Simulation summary

La2Pd2GeAs (space group P-6m2, hexagonal); DFT-PBEsol; incompressibility 98 GPa
NbTi2SiC4 (space group P3m1, trigonal); MACE-MPA-0 (machine-learned potential); incompressibility 153 GPa
Nb3Zn2In (space group P4/mmm, tetragonal); MACE-MPA-0 (machine-learned potential); incompressibility 151 GPa
CaPdCuGe2 (space group I-4m2, tetragonal); DFT-PBEsol; incompressibility 94 GPa
CeAg2Ga (space group Fm-3m, cubic); DFT-r2SCAN; incompressibility 74 GPa
Nb8Sn (space group Fmmm, orthorhombic); SevenNet-l3i5 (machine-learned potential); incompressibility 165 GPa
ordered Ga0.2Al0.8N (space group Imm2, orthorhombic); SG4; incompressibility 201 GPa
ScPd2Ag (space group P4/mmm); DFT-HSE06; incompressibility 135 GPa